Simulation summary

Calculations on a (0001) film of La3Sc (about 8 Å thick, with Lu for the outermost La) with DFT-LDA yield a calculated band gap of 0.0 eV.
With r²SCAN, we obtain for the (110) surface of IrCoCdSi (iridium cobalt cadmium silicide) (P4mm) (6.0 Å film) a calculated band gap of 0.0 eV.
Calculations on TiCl4 (titanium chloride) (C2/c) with HSE yield a calculated band gap of 3.6 eV.
Calculations on TiGe2O6(001) (C2) (11.6 Å film) with HSE yield a calculated band gap of 5.3 eV.